[rev-vdW-DF2] the transition state for diffusion of O into the Mo/Si-terminated tetragonal MoSi2(110) surface, the most weakly bound atom of an adsorbed layer of 5.6 O atoms/nm² (3 per cell), with the others left on the surface, between its most stable site on the surface and that up to 2.15 Å deep (remark: the saddle leads to a state with another adatom moved): largest displacement of a host atom (in the cell, from all its O atoms together) = 1.27 Å, strain energy of the host lattice (in the cell, from all its O atoms together) = 1.67 eV
[rev-vdW-DF2] transition state for diffusion of F into the Al-terminated γ-TiAl(110) surface, indices of the four-atom cell, the most weakly bound atom of an adsorbed layer of 4.4 F atoms/nm² (3 per cell), with the others left on the surface, between its most stable site up to 2.15 Å deep and that 2.15 to 5 Å deep: largest displacement of a host atom (in the cell, from all its F atoms together) = 0.69 Å, strain energy of the host lattice (in the cell, from all its F atoms together) = 2.17 eV
[rev-vdW-DF2] atomic O adsorbate on the Pt(111) slab, the most weakly bound atom of an adsorbed layer of 4.2 O atoms/nm² (2 per cell), with the others left on the surface, most stable site: largest displacement of a host atom (in the cell, from all its O atoms together) = 0.16 Å, strain energy of the host lattice (in the cell, from all its O atoms together) = 0.35 eV
[rev-vdW-DF2] interstitial N in the subsurface region of the Si/Ti-terminated C54 TiSi2(131) surface, axes a < b < c, the most weakly bound atom of an adsorbed layer of 5.4 N atoms/nm² (4 per cell), with the others left on the surface, most stable site 2.15 to 4.3 Å deep: largest displacement of a host atom (in the cell, from all its N atoms together) = 0.44 Å, strain energy of the host lattice (in the cell, from all its N atoms together) = 1.79 eV
[rev-vdW-DF2] interstitial fluorine just below the aluminum-terminated (100) surface of NiAl, the most weakly bound atom of an adsorbed layer of 4.5 F atoms/nm² (3 per cell), with the others left on the surface, most stable site up to 2.15 Å deep (remark: metastable, as a structure with another adatom moved lies lower): largest displacement of a host atom (in the cell, from all its F atoms together) = 1.03 Å, strain energy of the host lattice (in the cell, from all its F atoms together) = 1.59 eV